Q: What does DFT (r2SCAN) give for Ge (P63/mmc, #194) (hexagonal-diamond structure, in tension along [0001], other stresses relaxed)?
A: The transverse strain along [2-1-10] at 15% tensile strain is -1.0 %, the transverse strain along [2-1-10] at 17.5% tensile strain is -1.1 %, the transverse strain along [2-1-10] at 20% tensile strain is -1.2 % and the transverse strain along [2-1-10] at 22.5% tensile strain is -1.2 %.

Task: estimate the r²SCAN+rVV10 result for a C atom (bonded to H and 2 C, and to W of the surface; C-C 1.44 to 1.47 Å, C-surface W 2.19 Å; one of 2 alike) of intact adsorbed benzaldehyde on bare (110)-oriented tungsten surface (coverage 0.88 per nm²).
Answer: bonded C–H distance 1.08 Å and vertical offset Δz from the highest non-H atom of the pre-adsorption surface 2.2 Å

Task: estimate the r²SCAN+rVV10 on rescaled rev-vdW-DF2 geometries result for Zn substituting for one Ru atom at a depth of 2.3 Å in Ru(10-11) (remark: the same calculation in rev-vdW-DF2 missed its lab check on pure metals).
Answer: Zn-for-Ru substitution energy vs. solid zinc and ruthenium 0.63 eV and energy of segregation from the corresponding site 4.4 Å deep to this site (negative if favorable) 0.21 eV

Q: What does r²SCAN+rVV10 give for the ligand transfer F* + AlCl2(CH3) → Cl* + AlFCl(CH3), which hands Cl to a top Hf atom (originally bonded to 5 F and 3 O) on fluorinated monoclinic HfO2(-111), with 18.3 F per nm² (1.31 nm² cell) (remark: other bonds change too; the starting site has a lower form; the surface is metastable, as it has a lower form)?
A: The ZPE correction to the activation energy from the adsorbed state is -0.01 eV, the zero-point energy correction to the transition-state energy, relative to the separated reactants is 0.04 eV and the ZPVE correction to ΔE_rxn (separated products relative to separated reactants) is 0.01 eV.

Task: estimate the rev-vdW-DF2 result for SiF adsorbed on the Si-terminated (112) surface of tetragonal WSi2 precovered with Si at 16.9 nm⁻² (1.24 nm² cell) (remark: the surface itself rearranges; the layer rearranges into a lower form than its reference).
Answer: net atoms-in-molecules (AIM) charge of the adsorbate -0.10 e, adsorption-induced work function change 0.17 eV and upper end of the adsorbate's harmonic vibrational spectrum 794 cm⁻¹

Task: estimate the r²SCAN on r²SCAN+rVV10 geometries result for a Cl atom (in Cl3Si; bonded to Si; one of 3 alike) of reacted SiCl4 (split into Cl3Si (on C) and Cl (on C)) on diamond(100)-2×1, clean, symmetric-dimer model (coverage 0.99 per nm²) (remark: other products may be lower).
Answer: Bader atomic charge q(Cl) in the electronic ground state -0.72 e, Bader charge on core-ionised Cl, counting the hole's positive charge 0.00 e, extra electrons in the adsorbate's Bader volumes with the core hole relative to the ground state (overestimate of charge transfer) 0.21 and range of initial-state Cl 2p3/2 core-level shifts among like atoms (max − min) 0.21 eV

Q: What does HSE06 ΔSCF on HSE06+D3(BJ) geometries give for a Mo atom (bonded to 1 F at 2.20 Å and 5 S at 2.37 to 2.39 Å; bonded to the added F; 3.1 Å into the monolayer MoS2 from the other interface) at an S vacancy with added 2 F (charge 0; 0.8 Å into the monolayer MoS2 from the interface) in a stack of a-SiO2/ML-MoS2 (remark: atoms' shifts narrowly missed their lab check; one small model of the interface)?
A: The Mo 3d binding energy shift with respect to the same atom without the defect is 0.41 eV.

Q: What does DFT-PBEsol give for an ordered alloy with Bi substituting for 1 of 8 As atoms in GaAs (F-43m, #216) (neutral Ga8As7Bi cell of symmetry F-43m)?
A: The average lattice constant a (per host unit cell) is 5.747 Å.

Task: estimate the DD-PBE0 on HSE06 geometries result for a N–N defect pair (NO–NO) in monoclinic ZrO2 (charge +2, spin 1, on the O site with 3 Zr at a mean 2.09 Å and the O site with 3 Zr at a mean 2.09 Å, about C1 symmetry, nucleus: Zr with 5 O at 2.03 to 2.17 Å and 2 N at 2.23 to 2.38 Å, 2.23 Å from the atom with the most spin) (remark: the ground state is unsure; the sign means little, as η is near 1).
Answer: ⁹¹Zr nuclear quadrupole coupling constant (NQCC) 40.6 MHz

Q: What does transition-state theory with Eckart tunneling on PBE0-D3(BJ)//ωB97X-D3(BJ) give for the vapor-phase ligand metathesis of SiHCl3 with SiF4 giving SiCl3F and SiHF3 (remark: not checked against measurements)?
A: The log₁₀ of the rate coefficient in cm³ molecule⁻¹ s⁻¹ at 100 °C in the high-pressure limit is -40.0, the log₁₀ of the rate coefficient in cm³ molecule⁻¹ s⁻¹ at 200 °C in the high-pressure limit is -34.5, the log₁₀ of the rate coefficient in cm³ molecule⁻¹ s⁻¹ at 300 °C in the high-pressure limit is -31.0 and the log₁₀ of the rate coefficient in cm³ molecule⁻¹ s⁻¹ at 400 °C in the high-pressure limit is -28.4.

Q: What does DFT (r2SCAN) give for Mn solute at the Ru(0001)∥bcc-Ta(110) CSL interface (one solute atom per 0.76 nm², matched at 6:5 surface cells, rotated by 19.5°, Ta strained by 0.2% and -1.8%) (remark: not checked against measurements; an idealized interface, with no sites tried inside the Ta; the conductor would break within itself first)?
A: The ΔE_seg at the Ta fracture surface, referenced to the substitutional solute in bulk Ru (< 0 favors segregation) is 0.03 eV.

Q: What does DFT (r2SCAN) give for an O vacancy holding one H in amorphous In-Zn oxide (In:Zn = 5:1) (charge -1, with H bonded to In at 1.75 Å, In at 2.37 Å, and 2.58 Å from the nearest O) (remark: a learned potential made the glass; this method's wavenumbers just missed their lab check)?
A: The frequency of the highest harmonic H mode is 1642 cm⁻¹ and the Bader net charge on hydrogen is -0.39 e.